methyl-terminated OSG (SiCOH) with Me/Si ≈ 0.67 (Si₂₇C₁₈O₄₅H₅₄ cell), reaction Si-CH3 + H2O → Si-OH + CH4 of one molecule with one Si-CH3 bond, a single 1.84 Å bond, picked for its low product energy, between the attacked Si (bound to 3 O, 1 C) and the leaving C (bound to 3 H, 1 Si, angles to the bond 107°, 112°, 113°); PBE0-D3(BJ) on r2SCAN+rVV10 geometries (remark: not checked against measurements; the glass is a bond-switching model); energy of the pre-reaction complex relative to the gas-phase molecule and the bare glass: -0.16 eV
a-SiCN:H (39 at.% H, Si₃₆N₂₂C₂₈H₅₄), reaction Si-C + HBr → Si-Br + H-C of one molecule with one Si-C bond, at one 1.89 Å bond picked for a low transition state, with the attacked Si bonded to 1 H, 2 N and 1 C, and the leaving C to 1 H and 3 Si at angles of 99°, 112° and 124° to the bond; r2SCAN on r2SCAN+rVV10 geometries (remark: not checked against measurements; the glass is a bond-switching model); energy of the pre-reaction complex relative to the gas-phase molecule and the bare glass: -0.22 eV
hydrogenated amorphous silicon carbide (SiC:H) with 42% H (modelled as Si40C44H60), reaction Si-Si + NH3 → Si-NH2 + H-Si of one molecule with one Si-Si bond, at one 2.39 Å bond picked for a low transition state, with the attacked Si bonded to 2 C and 2 Si, and the leaving Si to 1 H, 2 C and 1 Si at angles of 98°, 116° and 116° to the bond; rev-vdW-DF2 on r2SCAN+rVV10 geometries (remark: not checked against measurements; the glass is a bond-switching model); energy of the pre-reaction complex relative to the gas-phase molecule and the bare glass: 0.11 eV